1. AlClF(ads) on RhAl(110) with Al/Rh termination: RPBE//rev-vdW-DF2 (remark: the same calculation in rev-vdW-DF2 missed its lab check) formation energy relative to Al(s), HCl(g), HF(g) and H2(g) -3.52 eV
2. the reaction chain-C6* → 2 CCC* on Si-terminated Mo3Si(110), chain-C6: a chain of bare carbon atoms: rev-vdW-DF2 (remark: not checked against measurements) reaction energy for separately adsorbed reactants and products 0.80 eV
3. β-Si3N4(0001) with OH and NH coverages of 6.0 and 6.0 nm⁻², etch step (*N)SiF3 + HF(g) + NH3(g) → *NH + NH3(g) + SiF4(g) (HF breaking the last Si-N back bond, with NH3 as the proton's relay; once the site has reacted with 2 HF), 1.50 nm² supercell: transition-state theory on HSE06-D3(BJ)//r²SCAN+rVV10 (remark: r2SCAN+rVV10 missed its lab check on barriers; a lower adsorbed state, with the proton already passed, may exist; a proton is already shared or passed in the adsorbed state; the surface is metastable, as it has a lower form) log₁₀ of the surface reaction rate constant k (s⁻¹) from the adsorbed state at 25 °C -9.8, log₁₀ of the surface reaction rate constant k (s⁻¹) from the adsorbed state at 250 °C -0.3, log₁₀ of the surface reaction rate constant k (s⁻¹) from the adsorbed state at 600 °C 4.8
4. B4 ZnO, point defect V_O, charge +1, spin 1/2, about C3v symmetry, nucleus: Zn with 3 O at 1.93 to 1.94 Å, with the most spin, mean of 3 alike: PBEsol on HSE06 geometries (remark: this charge is never the stable one; the isotropic part lacks core polarization) isotropic hyperfine coupling constant of ⁶⁷Zn 63.5 MHz, b(⁶⁷Zn) (hyperfine convention A∥ = a + 2b) 4.75 MHz
5. amorphous InGaZnO4, In atom (bonded to 6 O; 3.43 Å from the defect) at interstitial H (charge +1; as a hydroxyl; nearest metals Ga at 2.3 Å, Zn at 2.6 Å, In at 2.8 Å, In at 2.9 Å and In at 3.0 Å): HSE06 on r²SCAN geometries (remark: such values missed their lab check, which had only other elements; a learned potential made the glass; includes a lasting rearrangement of the glass) ¹¹⁵In quadrupolar coupling constant C_Q 141 MHz
6. gas-phase silylation SiH(N(CH3)2)3 + SiH4 → CH3N(CH3)SiH(SiH3)N(CH3)CH3 + HN(CH3)2: ωB97X-D3(BJ) entropy change of the reaction at 298 K and 1 bar 49.7 J/(mol K), reaction zero-point energy change ΔE_ZPE 8.3 kJ/mol
7. isolated neutral H–Ne diatomic system, CM-frame energies, classical scattering off the repulsive wall of the lowest electronic state found: scalar-relativistic LDA (remark: not checked against measurements) σMT(E = 100 eV) 0.406 Å², σMT(E = 300 eV) 0.170 Å², σMT(E = 1000 eV) 0.0476 Å²
8. amorphous SiO2 with 4.1 OH per nm², surface O atom (bonded to Si, and to Si of the adsorbate; 0.4 Å below the adsorbate-free surface's top heavy atom) beside the adsorbed product of the step O-H* + Si(nPr)Cl3 → O-Si(nPr)Cl2* + HCl, coverage 0.69 per nm²: r²SCAN ΔSCF on r²SCAN+rVV10 geometries (remark: its lab check passed, but had no case like this; one small patch, and a learned potential made the glass; the surface is metastable, as it has a lower form; the product may have lower forms) EB(O 1s) (adsorbate-free surface E_vac = 0, calibrated to one experimental line) 538.21 eV, O 1s binding energy shift relative to the substrate peak 0.01 eV, O 1s core-level shift excluding final-state screening, relative to the same line of the substrate 0.04 eV, final-state contribution to the O 1s core-level shift relative to the substrate peak -0.03 eV
9. surface reaction Mo(NH)F5(ads) → MoNF5(ads) + H(ads) on the Mo/N-terminated (001) plane of β-Mo2N: RPBE//rev-vdW-DF2 forward barrier Ea,fwd, referenced to the adsorbed reactant 0.78 eV
10. amorphous ternary oxide containing indium and zinc in a mole ratio of 1 to 2, Zn atom (bonded to 4 O; 3.92 Å from the defect) at an O vacancy (charge 0; the missing O was bonded to 2 In and 2 Zn; nearest metals In at 1.5 Å, Zn at 1.9 Å, In at 2.6 Å, Zn at 3.0 Å and Zn at 3.0 Å): HSE06 on r²SCAN geometries (remark: such values missed their lab check; a learned potential made the glass) ⁶⁷Zn NMR quadrupolar coupling parameter C_Q 33.4 MHz
11. the gas-phase dissociative electron attachment e⁻ + Ru(EtCp)Me(CO)2 → Ru(EtCp)Me(CO)⁻ + CO: B2GP-PLYP-D3(BJ)//ωB97X-D3(BJ) (remark: not checked against measurements) thermochemical threshold at 0 K 0.95 eV
12. Co at the coincidence-lattice interface of Ru(0001) on Ti(0001), areal solute density 1/1.01 nm⁻², commensurate 16:13 surface cells, θ = 13.9°, ε(Ti) = 2.2%, 2.2%: r²SCAN (remark: not checked against measurements; an idealized interface, with no sites tried inside the Ti) lowest segregation energy, referenced to a substitutional site in bulk Ru (negative values favour segregation) -0.53 eV
13. threefold-coordinated Ga with a dangling bond, bonded to two As and one O, near the interface of Al2O3 on the Ga-terminated GaAs(001) surface, 0.5 Å into the GaAs from interface 2, the lower cation-terminated (001) face of GaAs against Al2O3, total charge 0, reaction: Ga• + NH3 → Ga-NH2 + H: RPBE (remark: one path at one site in one model; the released atom ends up bonded, not free; not checked against measurements) back-reaction barrier, Eb,rev 0.28 eV
14. CoSi2 in Fm-3m, no. 225, unsupported Ø 0.46 nm nanowire with [110] axial orientation, made, Co2Si3 per period, 5 atoms in total: r²SCAN (remark: this method missed its lab check on elements' work functions; magnetic here, unlike the bulk, perhaps spuriously) Φ 4.37 eV
15. WSi2 in I4/mmm, cleavage on the (103) plane, C11b structure, cut between atomic planes 2.00 Å apart, with W and Si outermost on both sides: r²SCAN rigid-body separation energy E_sep at a crack opening of 1.05 Å 3.842 J/m^2, rigid-body separation energy E_sep at a crack opening of 1.4 Å 4.630 J/m^2, rigid-body separation energy E_sep at a crack opening of 1.9 Å 5.098 J/m^2, rigid-body separation energy E_sep at a crack opening of 2.6 Å 5.331 J/m^2, rigid-body separation energy E_sep at a crack opening of 3.6 Å 5.445 J/m^2, energy per unit area to pull the two halves far apart without relaxation 5.491 J/m^2
16. NiAs-type PtBi in P63/mmc: PBEsol (remark: not checked against measurements) ballistic conductance per unit area across the (0001) plane 0.703 ×10¹⁵ S/m², ballistic conductance per unit area across the (10-10) plane 0.815 ×10¹⁵ S/m², ballistic conductance per unit area across the (11-20) plane 0.831 ×10¹⁵ S/m², ballistic conductance per unit area across the (10-11) plane 0.774 ×10¹⁵ S/m², ballistic conductance per area, mean over all planes 0.770 ×10¹⁵ S/m²
17. reaction MoO2(acac)2(g) + 2 Si2H6(g) → Mo(s) + 2 CH3CCC(CH3)O(g) + 4 SiO(g) + 7 H2(g), acac: acetylacetonate: RPBE//rev-vdW-DF2 (remark: this method missed its lab check, putting depositions too far uphill) ΔE_rxn (electronic) 8.69 eV, Gibbs free energy of reaction at 200 °C and 1 bar partial pressure of each gas 1.15 eV, Gibbs free energy of reaction at 300 °C and 1 bar partial pressure of each gas -0.26 eV, Gibbs free energy of reaction at 400 °C and 1 bar partial pressure of each gas -1.66 eV
18. cubic Sc2O3 in Ia-3, B on Sc's site, on the 24d site with 6 O neighbours at a mean 2.12 Å, with the pure elements as reservoirs: r²SCAN with HSE06 band edges (remark: not checked against measurements) energy of defect formation with the Fermi level at the gap centre 5.20 eV, energetically most favorable charge state, Fermi level halfway between VBM and CBM 0.00 e
19. second intermediate in the aqueous cleavage of the Si-C bond of SiF3-CH3 (a cluster model of a low-k organosilicate) by OH⁻, 4 further explicit waters, etchant at 1 mol/L, associative path; at this point: adduct: ωB97M-V/SMD//B3LYP-D4 Wiberg bond index of the Si–C bond to the leaving group 0.72, central Si atomic charge (IAO) 1.86 e, leaving C atom charge (IAO) -0.92 e
20. bare Ru(0001), reaction Ru(cymene)(chd) → Ru(cymene)* + chd* (Ru(cymene)(chd) = (1,3-cyclohexadiene)(p-cymene)ruthenium), 1.01 nm² cell, gas at 10 Pa: transition-state theory on r²SCAN+rVV10 (remark: this method missed its lab check on sticking probabilities; a higher saddle may lie on the way; crowded by its periodic images; the adsorbed molecule has a nearly broken bond) activation energy for reaction out of the adsorbed state from the Arrhenius equation at 250 °C 0.47 eV, log10 of the prefactor of the reaction from the adsorbed state in s⁻¹ at 250 °C 12.7, log10(k/s⁻¹) from the adsorbed state at 250 °C 8.1
21. gas-phase dissociation MoO2Et⁻ (rearranged) → Mo(O)Et + O⁻: ωB97M-V//ωB97X-D3(BJ) (remark: not checked against measurements) energy change on dissociation at 0 K 7.91 eV
22. TiSi in Pnma, no. 62, (100) surface plane, outer planes as cut: Ti/Ti/Si/Si at depths of 0.0/1.0/1.8/2.4 Å, axes: 6.5 × 3.6 × 5.0 Å: rev-vdW-DF2 (remark: not checked against measurements) surface formation energy (at mid-range chemical potentials) 3.57 J/m^2, surface formation energy (Si-poor limit) 3.38 J/m^2, surface formation energy (Si-rich limit) 3.77 J/m^2
23. the aqueous oxidation of the Si-H bond of SiF3-H by peracetic acid, 3 further explicit waters, etchant at 1 mol/L, multistep oxidation: ωB97M-V/SMD//B3LYP-D4 (remark: this method missed its lab check; probably too high, as this functional overestimates saddles with a long O-O bond) Gibbs energy at 25 °C of the second activated complex (formation of H–O, scission of Si–H and O–O, transfer of hydrogen) taking the separated reactants as zero 74.2 kJ/mol
24. gas-phase reaction [BMe2(OtBu)]2 → 2 BMe2(OtBu): PBE0-D3(BJ) (remark: not checked against measurements) dissociation enthalpy ΔH at 298 K 19.9 kJ/mol, entropy change of the reaction at 298 K and 1 bar 261 J/(mol K)